At the r2SCAN level, AcURu₂ (R3̄m, no. 166) shows a sizes of spin moments (with spin-orbit coupling, U) of 0.52 μB, a sizes of spin moments (with spin-orbit coupling, Ru) of 0.12 μB and a net spin moment (with spin-orbit coupling) of 0.54 μB per formula unit.
According to r²SCAN+U, Ba₂MnIrO₆ (Fm3̄m, no. 225) has a sizes of spin moments (with spin-orbit coupling, Mn) of 4.12 μB, a sizes of spin moments (with spin-orbit coupling, Ir) of 1.00 μB, a sizes of spin moments (with spin-orbit coupling, O) of 0.15 μB and a net spin moment (with spin-orbit coupling) of 2.15 μB per formula unit.
According to r²SCAN+rVV10, KUI₂Br₈ (P1̄, no. 2) has a sizes of spin moments (with spin-orbit coupling, U) of 1.10 μB and a net spin moment (with spin-orbit coupling) of 0.94 μB per formula unit.
At the r2SCAN level, LaCoHf₂N₄ (Cmcm, no. 63) shows a sizes of spin moments (with spin-orbit coupling, Co) of 1.69 μB and a net spin moment (with spin-orbit coupling) of 2.03 μB per formula unit.
According to r²SCAN+U, Ni7UO2(BO4)2(BO3)2 (Pnnm) has a sizes of spin moments (with spin-orbit coupling, Ni) of 1.68 μB.
According to r2SCAN, YbNi₂Si₂ (I4/mmm, no. 139) has a sizes of spin moments (with spin-orbit coupling, Yb) of 0.16 μB.
At the r2SCAN level, AmClF₂ (Cmcm, no. 63) shows a sizes of spin moments (with spin-orbit coupling, Am) of 5.34 μB and a net spin moment (with spin-orbit coupling) of 5.85 μB per formula unit.
At the r2SCAN level, CePtIn₄ (Cmcm, no. 63) shows a sizes of spin moments (with spin-orbit coupling, Ce) of 1.04 μB.
At the r2SCAN level, TiMnCoSn (F4̄3m, no. 216) shows a sizes of spin moments (with spin-orbit coupling, Ti) of 0.81 μB, a sizes of spin moments (with spin-orbit coupling, Mn) of 3.41 μB, a sizes of spin moments (with spin-orbit coupling, Co) of 1.63 μB and a net spin moment (with spin-orbit coupling) of 3.97 μB per formula unit.
According to r²SCAN+rVV10, K2NpI4Cl2 (C2/m) has a sizes of spin moments (with spin-orbit coupling, Np) of 2.78 μB.
According to r²SCAN+U, RbLiUCl₅ (C2/c, no. 15) has a sizes of spin moments (with spin-orbit coupling, U) of 2.61 μB and a net spin moment (with spin-orbit coupling) of 2.90 μB per formula unit.
At the r2SCAN level, CmRuCu (Imma, no. 74) shows a sizes of spin moments (with spin-orbit coupling, Cm) of 6.61 μB and a sizes of spin moments (with spin-orbit coupling, Ru) of 0.29 μB.